Relaxed structures from a DFT study of Hf on Cd's site in Mg3CdTe4 (P-43m)

They can include metastable forms and reference structures, such as a clean host or a free molecule. Learned potentials proposed many of the starting structures, and made any amorphous part.

A periodic cell (Cd5HfMg18Te24, charge +2), relaxed in r2SCAN+rVV10 with forces of up to 0.10 eV/Å left:
48
Lattice="6.4584 -6.4584 6.4584 6.4584 -6.4584 -6.4584 6.4584 12.9167 0" pbc="T T T"
Te 8.048 -4.864 -4.871
Te 11.326 4.866 -4.877
Te 11.28 -1.652 -4.812
Te 8.093 1.654 -4.808
Mg 9.751 -6.508 -3.181
Mg 6.405 -3.16 -3.183
Mg 9.689 0.001 -3.25
Mg 12.969 3.164 -3.186
Mg 9.626 6.507 -3.185
Te 8.117 -1.643 -1.65
Te 11.261 1.645 -1.651
Te 4.825 -4.823 -1.643
Te 11.267 -4.801 -1.642
Te 14.522 -1.617 -1.617
Te 4.849 1.614 -1.617
Te 8.107 4.801 -1.647
Te 14.548 4.824 -1.644
Mg 16.079 -3.285 -0.072
Mg 3.292 3.281 -0.07
Hf 12.906 -12.907 0.003
Cd 6.458 -6.457 0.002
Cd 12.911 -6.403 0.001
Mg 9.695 -3.215 0.008
Cd 6.511 -0.006 0
Cd 12.864 0.006 0.002
Mg 9.677 3.215 0.004
Cd 6.464 6.401 -0.004
Mg 9.637 -9.635 0.062
Mg 9.735 9.636 0.059
Te 11.277 -8.069 1.631
Te 8.085 -4.826 1.622
Te 4.834 -1.636 1.629
Te 11.272 -1.631 1.645
Te 8.1 1.634 1.645
Te 14.535 1.639 1.633
Te 11.285 4.828 1.618
Te 8.093 8.074 1.625
Mg 9.728 -6.384 3.196
Mg 6.535 -3.172 3.192
Mg 12.902 -3.222 3.224
Mg 9.683 -0.002 3.23
Mg 6.466 3.221 3.223
Mg 12.829 3.171 3.19
Mg 9.637 6.383 3.189
Te 4.868 -4.866 4.866
Te 8.079 -1.611 4.853
Te 11.291 1.607 4.851
Te 14.491 4.871 4.875

A periodic cell (Cd5HfMg18Te24, atomic moments summing to 1.2 μB), relaxed in r2SCAN+rVV10:
48
Lattice="6.4584 -6.4584 6.4584 6.4584 -6.4584 -6.4584 6.4584 12.9167 0" pbc="T T T"
Te 8.103 -4.816 -4.818
Te 11.285 -1.63 -4.82
Te 8.087 1.631 -4.818
Te 11.265 4.819 -4.819
Mg 9.699 -6.459 -3.214
Mg 6.461 -3.214 -3.221
Mg 12.912 -3.233 -3.229
Mg 9.688 0.001 -3.23
Mg 12.908 3.217 -3.221
Mg 9.672 6.462 -3.214
Te 11.269 -11.269 -1.639
Te 4.832 -4.826 -1.639
Te 11.282 -4.822 -1.623
Te 8.095 -1.627 -1.63
Te 14.548 -1.639 -1.639
Te 4.823 1.64 -1.637
Te 11.278 1.627 -1.627
Te 8.089 4.82 -1.627
Te 14.541 4.826 -1.641
Te 8.102 11.269 -1.643
Cd 6.458 -6.459 0
Cd 12.918 -6.46 0.002
Mg 3.246 -3.243 0.004
Mg 9.682 -3.229 0.003
Mg 16.129 -3.243 -0.003
Cd 6.459 0.009 -0.004
Cd 12.916 -0.01 -0.002
Mg 3.241 3.243 -0.003
Mg 9.689 3.23 0.003
Mg 16.126 3.244 0.005
Cd 6.456 6.458 0
Te 11.283 -8.093 1.631
Te 8.087 -4.825 1.635
Te 4.823 -1.625 1.63
Te 11.28 -1.635 1.635
Te 8.091 1.637 1.634
Te 14.547 1.628 1.631
Te 11.281 4.829 1.634
Te 8.088 8.096 1.63
Mg 9.696 -6.455 3.219
Mg 6.457 -3.214 3.22
Mg 12.915 -3.226 3.228
Mg 9.684 0 3.226
Mg 12.908 3.217 3.219
Mg 9.673 6.459 3.22
Te 8.093 -1.631 4.825
Te 11.277 1.63 4.826
Hf 6.458 -6.46 6.456

A periodic cell (Cd5HfMg18Te24, charge -2, atomic moments summing to 1.1 μB), relaxed in r2SCAN+rVV10:
48
Lattice="6.4584 -6.4584 6.4584 6.4584 -6.4584 -6.4584 6.4584 12.9167 0" pbc="T T T"
Te 11.507 5.052 -5.078
Te 8.168 1.723 -4.86
Te 8.082 -4.84 -4.551
Mg 9.754 -0.021 -3.359
Mg 12.913 3.317 -3.367
Mg 9.809 6.474 -3.35
Mg 9.807 -6.569 -3.214
Mg 6.377 -3.092 -3.211
Mg 6.53 3.283 -3.249
Te 11.337 -4.828 -1.662
Te 14.49 -1.688 -1.671
Te 8.121 -1.538 -1.678
Te 11.305 1.683 -1.742
Te 14.552 4.782 -1.651
Te 8.185 4.906 -1.697
Te 4.82 -4.811 -1.64
Te 5.015 1.671 -1.627
Te 17.477 1.654 -1.586
Te 8.158 11.029 -1.567
Mg 2.655 2.668 -0.46
Cd 6.503 -6.431 -0.068
Mg 9.734 -3.171 -0.123
Cd 12.918 0.042 -0.073
Mg 9.727 3.263 -0.057
Mg 16.233 -3.13 -0.017
Cd 6.385 6.344 0.019
Mg 9.686 -9.55 0.145
Cd 12.86 -6.456 0.12
Cd 6.413 -0.081 0.086
Mg 3.351 -3.283 0.164
Te 8.151 -4.763 1.447
Te 4.67 4.67 1.466
Te 11.296 -1.592 1.604
Te 14.533 1.627 1.623
Te 8.125 1.685 1.569
Te 11.326 4.848 1.63
Te 8.049 8.02 1.619
Te 11.14 -7.894 1.811
Te 5.007 -1.801 1.803
Mg 6.383 3.247 3.102
Mg 9.673 0.053 3.198
Mg 12.906 3.184 3.238
Mg 9.621 6.406 3.22
Mg 9.132 -5.975 3.797
Mg 6.921 -3.787 3.789
Te 8.08 -1.448 4.838
Te 11.281 1.622 4.828
Hf 6.9 -6.024 6.02

A periodic cell (Cd5HfMg18Te24, charge -4), relaxed in r2SCAN+rVV10:
48
Lattice="6.4584 -6.4584 6.4584 6.4584 -6.4584 -6.4584 6.4584 12.9167 0" pbc="T T T"
Te 11.215 5.056 -4.995
Te 7.617 -4.561 -4.355
Mg 9.423 -6.711 -3.963
Mg 13.563 4.056 -3.997
Mg 9.801 -0.028 -3.281
Mg 6.617 3.252 -3.324
Mg 12.865 -3.278 -3.241
Mg 9.769 6.651 -3.208
Mg 6.066 -2.849 -2.911
Te 11.201 -4.973 -1.821
Te 11.382 1.737 -1.837
Te 14.545 -1.677 -1.686
Te 8.162 4.896 -1.699
Te 8.189 -8.021 -1.589
Te 8.184 -1.576 -1.583
Te 5.189 1.647 -1.629
Te 17.876 1.453 -1.421
Te 11.034 8.325 -1.364
Cd 12.821 0.016 -0.169
Mg 2.827 2.316 -0.153
Cd 6.472 -6.301 -0.118
Mg 9.737 -3.365 -0.084
Mg 9.736 3.171 -0.145
Mg 9.787 -9.66 0.021
Cd 12.769 -6.533 -0.024
Mg 16.196 -3.215 -0.027
Hf 0.809 -0.045 0.128
Cd 6.471 6.322 0.147
Cd 6.557 -0.043 0.175
Mg 2.932 -2.4 0.419
Te 14.604 -4.879 1.531
Te 14.507 1.59 1.517
Te 11.212 4.891 1.507
Te 8.207 -4.898 1.647
Te 11.295 -1.678 1.582
Te 4.721 4.609 1.556
Te 8.129 8.056 1.644
Te 8.245 1.662 1.705
Te 11.038 -7.871 1.758
Te 5.253 -1.811 1.915
Mg 12.657 3.046 2.965
Mg 9.665 -0.139 3.306
Mg 9.738 6.522 3.29
Mg 6.791 -3.535 3.595
Mg 9.167 -6.025 4.134
Te 14.294 4.484 4.583
Te 11.293 1.515 4.849
Te 8.222 -1.687 5.068

A periodic cell (Cd5HfMg18Te24, charge -4, atomic moments summing to 1 μB), relaxed in r2SCAN+rVV10:
48
Lattice="6.4584 -6.4584 6.4584 6.4584 -6.4584 -6.4584 6.4584 12.9167 0" pbc="T T T"
Te 11.212 5.055 -5.012
Te 8.153 1.595 -4.896
Te 7.881 -4.505 -4.353
Mg 13.561 4.064 -4.018
Mg 9.329 -6.803 -3.793
Mg 12.822 -3.28 -3.263
Mg 9.804 -0.031 -3.277
Mg 6.61 3.246 -3.286
Mg 9.764 6.613 -3.194
Mg 6.158 -2.938 -2.96
Te 11.207 -4.978 -1.781
Te 11.378 1.737 -1.833
Te 14.524 -1.697 -1.698
Te 8.168 4.886 -1.671
Te 8.179 -1.552 -1.573
Te 5.109 1.673 -1.621
Te 8.135 -8.112 -1.528
Te 11.464 -11.432 -1.418
Te 11.078 8.285 -1.384
Mg 2.688 2.481 -0.284
Cd 12.834 0.022 -0.179
Cd 6.463 -6.335 -0.09
Mg 9.746 -3.332 -0.09
Mg 9.764 3.184 -0.126
Cd 12.761 -6.498 0.034
Mg 16.18 -3.219 -0.034
Mg 9.816 -9.679 0.067
Cd 6.58 0.029 0.124
Hf 0.779 -0.105 0.155
Cd 6.462 6.304 0.166
Mg 2.881 -2.629 0.417
Te 14.522 1.556 1.521
Te 4.686 4.619 1.524
Te 8.176 -4.848 1.623
Te 11.317 -1.671 1.583
Te 11.239 4.869 1.562
Te 8.243 1.691 1.7
Te 8.113 8.002 1.708
Te 11.073 -7.893 1.79
Te 5.168 -1.724 1.803
Mg 12.735 3.045 3.013
Mg 9.709 -0.095 3.271
Mg 9.767 6.5 3.339
Mg 6.695 -3.422 3.481
Mg 9.082 -5.998 4.071
Te 14.45 4.45 4.533
Te 11.315 1.524 4.866
Te 8.151 -1.6 4.966

A periodic cell (Cd5HfMg18Te24, charge -3, atomic moments summing to 0.5 μB), relaxed in r2SCAN+rVV10:
48
Lattice="6.4584 -6.4584 6.4584 6.4584 -6.4584 -6.4584 6.4584 12.9167 0" pbc="T T T"
Te 11.239 5.072 -5.012
Te 8.153 1.586 -4.905
Te 7.801 -4.565 -4.395
Mg 13.484 3.95 -3.9
Mg 9.365 -6.807 -3.752
Mg 9.826 -0.022 -3.287
Mg 6.615 3.255 -3.309
Mg 9.763 6.62 -3.188
Mg 6.136 -2.911 -2.943
Te 11.198 -4.982 -1.802
Te 11.401 1.763 -1.849
Te 14.531 -1.689 -1.682
Te 8.172 4.881 -1.678
Te 8.202 -1.577 -1.597
Te 5.144 1.662 -1.627
Te 8.137 -8.077 -1.513
Te 11.465 -11.425 -1.433
Te 11.069 8.301 -1.384
Mg 2.772 2.482 -0.285
Cd 12.834 0.036 -0.175
Cd 6.438 -6.32 -0.057
Mg 9.762 -3.34 -0.081
Mg 9.762 3.176 -0.132
Cd 12.755 -6.488 0.023
Mg 16.183 -3.216 -0.027
Mg 9.813 -9.672 0.068
Hf 0.784 -0.061 0.121
Cd 6.629 0.016 0.111
Cd 6.45 6.303 0.122
Mg 2.871 -2.619 0.454
Te 14.531 1.573 1.529
Te 4.705 4.61 1.529
Te 8.174 -4.84 1.644
Te 11.318 -1.664 1.579
Te 11.227 4.873 1.56
Te 8.256 1.679 1.703
Te 8.117 7.997 1.683
Te 11.063 -7.882 1.795
Te 5.162 -1.706 1.774
Mg 12.701 3.032 2.991
Mg 6.388 3.178 3.199
Mg 9.697 -0.121 3.282
Mg 9.756 6.491 3.338
Mg 6.654 -3.391 3.446
Mg 9.173 -6.022 4.033
Te 14.355 4.486 4.599
Te 11.302 1.523 4.862
Te 8.137 -1.638 4.983

A periodic cell (Cd5HfMg18Te24, charge -3, atomic moments summing to 1.4 μB), relaxed in r2SCAN+rVV10:
48
Lattice="6.4584 -6.4584 6.4584 6.4584 -6.4584 -6.4584 6.4584 12.9167 0" pbc="T T T"
Hf 13.332 6.001 -5.976
Te 8.043 -4.562 -4.769
Te 11.294 -1.601 -4.806
Te 11.001 4.837 -4.761
Mg 9.097 -6.929 -3.77
Mg 13.4 3.821 -3.767
Mg 12.851 -3.289 -3.216
Mg 9.746 0.087 -3.194
Mg 6.356 -3.185 -3.074
Mg 9.657 6.581 -3.093
Te 11.138 -4.944 -1.818
Te 11.416 1.811 -1.815
Te 14.511 -1.688 -1.647
Te 8.135 -1.565 -1.621
Te 4.816 1.613 -1.596
Te 8.048 4.811 -1.637
Te 4.648 -4.641 -1.456
Te 8.162 -8.152 -1.411
Cd 6.41 -6.37 -0.077
Cd 12.826 -6.427 -0.136
Mg 9.762 -3.257 -0.102
Cd 12.847 0.076 -0.142
Mg 9.752 3.212 -0.104
Mg 16.058 -3.268 0.006
Mg 16.282 3.082 0.019
Mg 3.243 3.29 0.014
Cd 6.478 -0.02 0.087
Cd 6.567 6.516 0.109
Mg 2.647 -2.645 0.502
Te 11.321 -8.085 1.622
Te 14.479 -4.883 1.623
Te 8.136 -4.768 1.582
Te 11.309 -1.627 1.586
Te 14.532 1.581 1.602
Te 8.155 1.688 1.626
Te 11.258 4.833 1.593
Te 5.003 -1.711 1.767
Te 8.252 7.946 1.843
Mg 9.705 -6.428 3.134
Mg 12.878 3.204 3.121
Mg 12.895 -3.24 3.224
Mg 9.745 0.028 3.203
Mg 6.537 -3.36 3.364
Mg 9.873 6.407 3.441
Te 14.532 4.83 4.575
Te 8.16 -1.594 4.795
Te 11.314 1.651 4.861
Te 5.154 -5.07 5.104

A periodic cell (Cd5HfMg18Te24, charge -1, atomic moments summing to 0.6 μB), relaxed in r2SCAN+rVV10:
48
Lattice="6.4584 -6.4584 6.4584 6.4584 -6.4584 -6.4584 6.4584 12.9167 0" pbc="T T T"
Te 11.503 5.049 -5.073
Te 8.156 1.724 -4.84
Te 8.111 -4.898 -4.597
Mg 9.746 -0.024 -3.353
Mg 12.914 3.298 -3.367
Mg 9.791 6.456 -3.341
Mg 9.84 -6.609 -3.179
Mg 6.391 -3.09 -3.23
Mg 6.498 3.264 -3.231
Te 4.827 -4.807 -1.673
Te 11.323 -4.812 -1.666
Te 14.492 -1.685 -1.66
Te 8.122 -1.564 -1.679
Te 11.303 1.676 -1.745
Te 14.547 4.773 -1.65
Te 8.165 4.891 -1.696
Te 4.977 1.638 -1.59
Te 17.508 1.631 -1.602
Te 8.149 11.098 -1.527
Mg 2.719 2.815 -0.42
Cd 6.477 -6.442 -0.077
Mg 9.737 -3.171 -0.099
Cd 12.909 0.045 -0.067
Mg 9.714 3.246 -0.069
Mg 16.223 -3.141 -0.009
Cd 6.378 6.336 0.007
Cd 12.847 -6.411 0.127
Cd 6.438 -0.111 0.103
Mg 9.678 -9.535 0.153
Mg 3.358 -3.307 0.157
Te 8.129 -4.775 1.453
Te 4.658 4.666 1.467
Te 11.298 -1.595 1.615
Te 14.547 1.63 1.621
Te 8.119 1.68 1.572
Te 11.326 4.829 1.616
Te 8.049 8.013 1.608
Te 11.148 -7.893 1.804
Te 5.013 -1.836 1.811
Mg 6.389 3.253 3.104
Mg 9.702 0.077 3.189
Mg 12.921 3.195 3.233
Mg 9.602 6.363 3.183
Mg 9.189 -6.004 3.713
Mg 6.941 -3.692 3.748
Te 8.075 -1.399 4.835
Te 11.299 1.644 4.832
Hf 6.82 -6.004 6.063

A periodic cell (Cd5HfMg18Te24, charge -1, atomic moments summing to 1.5 μB), relaxed in r2SCAN+rVV10:
48
Lattice="6.4584 -6.4584 6.4584 6.4584 -6.4584 -6.4584 6.4584 12.9167 0" pbc="T T T"
Te 11.531 5.087 -5.105
Te 8.169 1.713 -4.85
Te 8.116 -4.812 -4.599
Mg 12.892 3.336 -3.368
Mg 9.811 6.457 -3.351
Mg 9.734 -0.017 -3.321
Mg 9.778 -6.549 -3.183
Mg 6.395 -3.13 -3.184
Te 14.494 -1.686 -1.66
Te 8.121 -1.574 -1.651
Te 11.299 1.688 -1.736
Te 8.174 4.878 -1.704
Te 11.316 -4.835 -1.628
Te 4.945 1.652 -1.624
Te 17.499 1.674 -1.617
Te 14.532 4.797 -1.64
Te 11.283 8.089 -1.63
Te 8.152 11.058 -1.611
Mg 2.967 2.957 -0.172
Mg 9.715 -3.197 -0.054
Cd 12.912 0.042 -0.075
Cd 6.478 -6.453 -0.027
Mg 16.242 -3.117 -0.003
Mg 9.71 3.247 -0.047
Cd 6.419 6.372 -0.023
Mg 9.649 -9.576 0.126
Cd 12.895 -6.443 0.101
Mg 3.312 -3.301 0.13
Cd 6.44 -0.064 0.07
Te 4.717 4.709 1.496
Te 8.122 -4.798 1.55
Te 11.292 -1.597 1.611
Te 14.531 1.613 1.63
Te 8.11 1.667 1.597
Te 11.297 4.834 1.64
Te 8.032 8.038 1.621
Te 11.179 -7.939 1.774
Te 4.957 -1.763 1.764
Mg 6.393 3.226 3.148
Mg 12.965 -3.19 3.205
Mg 9.662 0.019 3.212
Mg 12.882 3.163 3.227
Mg 9.604 6.412 3.213
Mg 9.418 -6.255 3.535
Mg 6.639 -3.518 3.525
Te 8.072 -1.543 4.85
Te 11.257 1.612 4.833
Hf 6.875 -6.041 6.036

A periodic cell (Cd5HfMg18Te24, charge +1, atomic moments summing to 0.6 μB), relaxed in r2SCAN+rVV10:
48
Lattice="6.4584 -6.4584 6.4584 6.4584 -6.4584 -6.4584 6.4584 12.9167 0" pbc="T T T"
Te 8.063 -4.86 -4.83
Te 11.276 -1.653 -4.813
Te 8.096 1.653 -4.812
Te 11.306 4.862 -4.831
Mg 9.73 -6.488 -3.201
Mg 6.431 -3.186 -3.207
Mg 9.687 0.001 -3.243
Mg 12.94 3.187 -3.209
Mg 9.643 6.491 -3.201
Te 4.82 -4.815 -1.639
Te 11.274 -4.812 -1.633
Te 8.107 -1.636 -1.644
Te 14.535 -1.63 -1.623
Te 4.837 1.63 -1.621
Te 11.269 1.635 -1.643
Te 8.1 4.81 -1.636
Te 14.552 4.816 -1.642
Hf 12.911 -12.912 0.003
Mg 9.663 -9.664 0.03
Cd 6.458 -6.458 -0.004
Cd 12.918 -6.424 0.003
Mg 16.117 -3.251 -0.033
Mg 3.247 -3.249 0.027
Mg 9.689 -3.22 0.004
Cd 6.491 0 0
Cd 12.885 -0.001 0.002
Mg 3.254 3.25 -0.033
Mg 9.684 3.219 0.002
Cd 6.457 6.42 0.001
Te 11.28 -8.08 1.626
Te 8.088 -4.823 1.624
Te 4.83 -1.635 1.625
Te 11.274 -1.633 1.644
Te 8.098 1.635 1.644
Te 14.538 1.639 1.629
Te 11.282 4.826 1.621
Te 8.09 8.084 1.622
Mg 9.716 -6.414 3.207
Mg 6.499 -3.194 3.208
Mg 12.908 -3.221 3.229
Mg 9.685 0 3.235
Mg 6.462 3.221 3.229
Mg 12.867 3.196 3.209
Mg 9.652 6.416 3.203
Te 8.055 -8.056 4.827
Te 8.087 -1.623 4.843
Te 11.284 1.62 4.845
Te 11.309 8.062 4.825

A periodic cell (Cd5HfMg18Te24, charge -1, atomic moments summing to 0.6 μB), relaxed in r2SCAN+rVV10:
48
Lattice="6.4584 -6.4584 6.4584 6.4584 -6.4584 -6.4584 6.4584 12.9167 0" pbc="T T T"
Te 11.47 5.029 -5.09
Te 8.075 -4.889 -4.626
Mg 9.695 -0.027 -3.377
Mg 12.887 3.281 -3.385
Mg 9.752 6.443 -3.367
Mg 9.801 -6.616 -3.224
Mg 6.35 -3.106 -3.241
Te 11.264 1.664 -1.771
Te 11.278 -4.824 -1.687
Te 14.456 -1.693 -1.689
Te 8.079 -1.565 -1.702
Te 14.518 4.765 -1.68
Te 8.122 4.873 -1.73
Te 11.245 8.091 -1.695
Te 4.935 1.634 -1.628
Te 17.487 1.605 -1.612
Te 8.125 11.074 -1.56
Mg 2.791 2.884 -0.348
Mg 9.685 -3.183 -0.122
Cd 12.868 0.032 -0.095
Mg 9.669 3.231 -0.097
Cd 12.906 6.46 -0.102
Mg 16.186 -3.146 -0.037
Cd 6.346 6.337 -0.036
Mg 9.643 -9.562 0.113
Cd 12.815 -6.424 0.088
Mg 3.327 -3.318 0.141
Cd 6.38 -0.119 0.076
Te 8.084 -4.783 1.434
Te 4.632 4.667 1.445
Te 8.075 1.664 1.544
Te 14.573 -4.745 1.581
Te 11.25 -1.6 1.584
Te 14.509 1.616 1.592
Te 11.283 4.815 1.582
Te 8.014 7.997 1.585
Te 11.112 -7.912 1.771
Te 4.968 -1.836 1.777
Mg 6.355 3.23 3.088
Mg 12.913 -3.199 3.184
Mg 9.65 0.062 3.169
Mg 12.882 3.187 3.195
Mg 9.578 6.358 3.162
Mg 9.239 -6.101 3.606
Mg 7.034 -3.85 3.857
Te 8.031 -1.433 4.809
Te 11.257 1.638 4.799
Hf 6.799 -6.048 6.044

A periodic cell (Cd5HfMg18Te24, charge -1, atomic moments summing to 0.6 μB), relaxed in r2SCAN+rVV10:
48
Lattice="6.4584 -6.4584 6.4584 6.4584 -6.4584 -6.4584 6.4584 12.9167 0" pbc="T T T"
Te 7.867 -5.02 -5.027
Te 11.177 -1.693 -4.815
Te 11.331 4.821 -4.534
Mg 9.567 -6.463 -3.31
Mg 6.45 -3.302 -3.307
Mg 9.574 0.041 -3.308
Mg 12.799 -3.311 -3.249
Mg 13.019 3.046 -3.148
Mg 9.582 6.509 -3.14
Te 11.18 -4.914 -1.653
Te 8.059 -1.683 -1.69
Te 11.302 -11.015 -1.626
Te 4.791 -4.784 -1.613
Te 1.702 -1.652 -1.595
Te 14.336 -1.741 -1.612
Te 11.233 1.557 -1.627
Te 4.832 1.679 -1.626
Te 8.037 4.796 -1.608
Te 14.534 4.816 -1.615
Mg 16.845 -2.533 -0.628
Cd 6.453 -0.021 -0.052
Mg 9.66 -3.252 -0.023
Mg 3.127 3.17 0.012
Mg 9.662 3.196 -0.029
Cd 12.863 6.444 -0.017
Mg 9.618 -9.615 0.114
Cd 12.968 -6.33 0.089
Cd 12.876 -0.023 0.056
Mg 9.638 9.582 0.134
Cd 6.522 6.409 0.176
Te 14.686 -4.665 1.512
Te 8.061 -4.845 1.646
Te 4.796 -1.61 1.607
Te 8.071 1.599 1.635
Te 11.261 4.779 1.585
Te 11.296 -8.039 1.664
Te 11.224 -1.684 1.657
Te 14.471 1.671 1.692
Te 8.257 7.884 1.838
Mg 12.969 -3.287 3.156
Mg 6.527 -3.097 3.179
Mg 9.717 -6.424 3.267
Mg 9.69 -0.009 3.257
Mg 12.781 3.313 3.398
Mg 10.037 6.113 3.745
Te 8.076 -1.58 4.872
Te 11.341 1.48 4.889
Hf 12.443 6.122 6.171

A periodic cell (Cd11HfMg36Te48, charge +2), relaxed in r2SCAN+rVV10:
96
Lattice="6.4584 12.9167 6.4584 6.4584 6.4584 -12.9167 -6.4584 12.9167 -6.4584" pbc="T T T"
Hf 0 19.372 -19.372
Mg 0.07 16.083 -16.08
Te 1.621 17.751 -14.528
Te 4.828 27.45 -14.544
Cd 0.002 12.925 -12.91
Mg 3.234 16.146 -12.9
Cd -0.003 19.376 -12.86
Mg 3.221 22.589 -12.908
Mg 3.17 9.749 -12.846
Te 4.838 11.308 -11.298
Te 1.631 14.552 -11.28
Te -1.647 17.732 -11.265
Te 4.821 17.748 -11.28
Te 1.636 21.01 -11.266
Te 4.818 24.183 -11.282
Te 8.083 27.444 -11.289
Mg -0.001 9.698 -9.68
Mg 3.229 12.93 -9.683
Mg -3.169 12.985 -9.746
Mg 6.443 16.147 -9.695
Mg 0.012 16.155 -9.684
Mg 3.218 19.364 -9.68
Mg 6.444 22.592 -9.684
Mg 3.229 25.817 -9.695
Mg 3.168 6.526 -9.624
Mg 6.386 9.749 -9.628
Te 4.832 8.081 -8.074
Te 1.651 11.273 -8.104
Te 8.102 11.272 -8.099
Te -1.616 14.541 -8.083
Te 4.827 14.554 -8.097
Te 1.626 17.744 -8.079
Te 8.07 17.754 -8.083
Te 4.805 21.014 -8.095
Te 1.635 24.193 -8.105
Te 8.092 24.19 -8.098
Te 4.812 27.469 -8.1
Te 11.331 20.957 -8.041
Mg 3.236 3.239 -6.456
Cd 0.005 6.466 -6.455
Cd 0.056 12.918 -6.46
Cd 6.455 12.92 -6.467
Mg 3.227 16.142 -6.466
Mg 9.625 16.09 -6.529
Mg -3.17 16.208 -6.529
Cd -0.01 19.38 -6.46
Cd 6.404 19.377 -6.459
Mg 3.213 22.603 -6.466
Mg -3.166 9.625 -6.386
Mg 3.232 9.696 -6.445
Te -4.876 14.503 -4.874
Te 11.334 17.788 -4.867
Te 1.635 8.094 -4.826
Te -1.612 11.292 -4.837
Te 4.836 11.284 -4.831
Te 1.649 14.552 -4.821
Te 8.105 14.554 -4.822
Te -1.641 17.73 -4.814
Te 4.811 17.734 -4.823
Te 1.635 21.013 -4.81
Te 8.072 21 -4.832
Te 4.813 24.193 -4.824
Mg 0.07 3.29 -3.286
Mg -0.072 22.549 -3.289
Mg -3.22 6.453 -3.219
Mg 3.232 6.472 -3.228
Mg 0.016 9.688 -3.224
Mg 6.449 9.684 -3.23
Mg -3.169 12.843 -3.168
Mg 3.235 12.905 -3.24
Mg 0.008 16.132 -3.236
Mg 6.448 16.142 -3.243
Mg 3.221 19.359 -3.228
Te 4.818 14.554 -1.651
Te 1.618 4.849 -1.62
Te -1.647 8.113 -1.646
Te 4.818 8.096 -1.63
Te 1.636 11.29 -1.637
Te -1.643 14.556 -1.642
Te 1.635 17.726 -1.639
Te 8.09 17.732 -1.643
Te 4.815 21.011 -1.644
Te 1.589 24.247 -1.581
Cd 6.456 12.918 -0.054
Cd 0 6.524 0.001
Mg 3.221 9.689 -0.014
Cd -0.002 12.909 -0.001
Mg 3.231 16.134 -0.012
Cd -0.004 19.326 -0.002
Te 1.645 8.113 1.646
Te 4.833 11.295 1.613
Te 8.082 14.541 1.616
Te 1.638 14.559 1.64
Te 4.819 17.73 1.635
Mg 3.219 6.454 3.219
Mg 3.165 12.847 3.166

A periodic cell (Cd11HfMg36Te48, atomic moments summing to 1.2 μB), relaxed in r2SCAN+rVV10:
96
Lattice="6.4584 12.9167 6.4584 6.4584 6.4584 -12.9167 -6.4584 12.9167 -6.4584" pbc="T T T"
Te 1.632 17.741 -14.551
Mg 3.215 9.698 -12.915
Cd -0.001 12.921 -12.917
Mg 3.228 16.146 -12.915
Cd 0 19.378 -12.915
Mg 3.228 22.604 -12.914
Te 4.824 11.28 -11.284
Te 1.635 14.551 -11.28
Te -1.635 17.743 -11.281
Te 4.822 17.741 -11.281
Te 1.635 21.011 -11.279
Te 4.823 24.199 -11.283
Te 8.094 27.471 -11.278
Mg 0 9.689 -9.688
Mg 6.458 9.696 -9.678
Mg -3.218 12.915 -9.699
Mg 3.23 12.916 -9.688
Mg 0 16.147 -9.689
Mg 6.457 16.146 -9.687
Mg 3.228 19.374 -9.686
Mg 9.676 19.373 -9.697
Mg 6.455 22.604 -9.688
Mg 3.229 25.831 -9.687
Mg 6.455 29.052 -9.677
Te 4.821 8.093 -8.094
Te 1.635 11.282 -8.094
Te 8.095 11.285 -8.089
Te -1.635 14.551 -8.095
Te 4.82 14.554 -8.094
Te 1.634 17.739 -8.093
Te 8.091 17.74 -8.09
Te 4.821 21.011 -8.094
Te 11.28 21.009 -8.092
Te 1.635 24.198 -8.093
Te 8.086 24.204 -8.097
Te 4.814 27.466 -8.088
Mg 3.227 3.231 -6.455
Cd -0.001 6.46 -6.457
Mg -3.217 9.675 -6.457
Mg 3.228 9.688 -6.458
Cd 0.003 12.919 -6.459
Cd 6.455 12.918 -6.458
Mg 3.229 16.147 -6.457
Mg 9.675 16.134 -6.456
Mg -3.217 16.156 -6.459
Cd 0.003 19.379 -6.462
Cd 6.455 19.377 -6.458
Mg 3.229 22.605 -6.459
Te 1.637 8.093 -4.823
Te -1.632 11.283 -4.825
Te 4.823 11.28 -4.824
Te -4.822 14.549 -4.823
Te 8.087 14.546 -4.817
Te 1.638 14.553 -4.822
Te -1.627 17.747 -4.823
Te 4.822 17.741 -4.822
Te 11.284 17.741 -4.826
Te 1.641 21.005 -4.828
Te 8.092 21.01 -4.822
Te 4.83 24.196 -4.832
Mg -3.23 6.457 -3.229
Mg 3.229 6.458 -3.228
Mg 0.002 9.687 -3.229
Mg 6.458 9.688 -3.229
Mg -3.217 12.914 -3.217
Mg 3.23 12.915 -3.229
Mg 0.001 16.147 -3.23
Mg 6.455 16.146 -3.229
Mg -3.227 19.374 -3.228
Mg 3.229 19.373 -3.228
Mg 9.675 19.373 -3.219
Mg 0.003 22.593 -3.239
Te 1.632 4.822 -1.634
Te -1.639 8.097 -1.638
Te 4.822 8.096 -1.637
Te 1.637 11.281 -1.633
Te -1.631 14.558 -1.63
Te 4.822 14.551 -1.636
Te 1.633 17.741 -1.634
Te 8.085 17.737 -1.628
Te -1.637 21.015 -1.637
Te 4.829 21.006 -1.641
Te 1.635 24.199 -1.632
Hf 0 0.001 0
Cd 0 6.463 0
Mg 3.231 9.688 0.003
Cd 0.001 12.917 0.001
Cd 6.46 12.919 -0.002
Mg 3.228 16.146 -0.002
Cd -0.001 19.378 0
Te 1.638 8.094 1.64
Te 4.828 11.284 1.636
Te 1.632 14.558 1.633
Te 8.094 14.551 1.637
Te 4.818 17.744 1.63
Mg 6.457 16.155 3.218
